Q: What does r²SCAN give for Ir₂Si on Si(001), with Hf segregation?
A: The interfacial energy σ is -0.43 J/m².

Task: estimate the r²SCAN result for Pt₂Te₃ on 4H-SiC(000-1).
Answer: interfacial energy σ 0.78 J/m²

Q: What does r²SCAN give for IrSn on 3C-SiC(001)?
A: The interfacial energy σ is 1.11 J/m².

Q: What does r²SCAN give for Hf₃Si₂ on ZnTe(110)?
A: The interfacial energy σ is 1.05 J/m².

Task: estimate the r²SCAN result for Hf on diamond(111).
Answer: interfacial energy σ 1.69 J/m²

Task: estimate the r²SCAN result for Cu on Si(001).
Answer: interfacial energy σ 0.95 J/m²

Task: estimate the r²SCAN result for YPd₃ on 4H-SiC(0001).
Answer: interfacial energy σ 1.23 J/m²

Q: What does r²SCAN give for Sc₃Si₅ on Si(110), with Zn segregation?
A: The interfacial energy σ is 0.85 J/m².